Computed values

When an O atom (in Cl2HOSi; bonded to H and Si; accepting an H bond from O, donating an H bond to O) of the adsorbed product of the step O-SiCl3* + H2O → O-SiCl2(OH)* + HCl (earlier: SiCl4 binds at O-H and loses Cl as HCl) on α-cristobalite SiO$_2$ (101) with silanol number α$_{OH}$ = 4.9 nm⁻² (single silanols) (coverage 0.61 per nm²) is calculated with HSE06 ΔSCF on r2SCAN+rVV10 geometries (remark: its lab check passed, but had no case like this; the product may have lower forms), the core-level O 1s binding energy (from the vacuum level of the adsorbate-free surface, calibrated to one measured line) is 538.53 eV and the core-level O 1s binding-energy shift (relative to the substrate's own line) is 0.58 eV. We ran PBEsol ΔSCF on r2SCAN+rVV10 geometries on an O atom (in C5HF6O2; bonded to C, and to Ga of the surface; one of 2 alike) of reacted hexafluoroacetylacetone (enol) (split into C5HF6O2 (on Ga) and H (on O)) on OH-terminated amorphous InGaZnO$_4$ (6.9 OH nm⁻²) (coverage 0.86 per nm²) (remark: its lab check passed, but had no case like this; one small patch, and a learned potential made the glass; the surface is metastable, as it has a lower form; other products may be lower) and found that its core-level O 1s binding energy (from the vacuum level of the adsorbate-free surface, calibrated to one measured line) is 537.12 eV and its core-level O 1s binding-energy shift (relative to the substrate's own line) is 2.48 eV. We ran HSE06 ΔSCF on r2SCAN+rVV10 geometries on an O atom (in C5H7O; bonded to C, and to Si of the surface) of reacted acetylacetone (enol) (split into C5H7O (on Si) and OH (on Si)) on bare Si(100), with buckled dimers (p(2×2)) (coverage 0.85 per nm²) (remark: other products may be lower; less sure, as electrons probably drifted into a level that the hole pulls down) and found that its core-level O 1s binding energy (from the vacuum level of the adsorbate-free surface, calibrated to one measured line) is 537.86 eV. We ran r2SCAN ΔSCF on r2SCAN+rVV10 geometries on a surface O atom (bonded to 2 H and Hf; donating 2 H bonds to O; 1.2 Å below the adsorbate-free surface's top heavy atom) beside reacted CF3COOH (split into C2F3O2 (on Hf) and H (on O)) on OH-terminated amorphous HfO$_2$ (6.7 OH nm⁻²) (coverage 0.84 per nm²) (remark: its lab check passed, but had no case like this; one small patch, and a learned potential made the glass; other products may be lower) and found that its core-level O 1s binding energy (from the vacuum level of the adsorbate-free surface, calibrated to one measured line) is 538.30 eV, its core-level O 1s binding-energy shift (relative to the substrate's own line) is 3.95 eV, its initial-state part of the O 1s shift (relative to the substrate's own line) is 2.26 eV and its final-state (screening) part of the O 1s shift (relative to the substrate's own line) is 1.69 eV.